We ran LAK on r2SCAN geometries on a Zn atom (bonded to 4 O; 3.47 Å from the defect) at an O vacancy holding one H (charge +1; as H on metal; the missing O was bonded to 3 In and 1 Zn; nearest metals In at 2.1 Å, In at 2.3 Å, In at 2.4 Å, Zn at 2.4 Å and Zn at 3.0 Å) in InGaZnO₄ in the amorphous state (remark: such values missed their lab check; a learned potential made the glass) and found that its C_Q(⁶⁷Zn) is 20.2 MHz.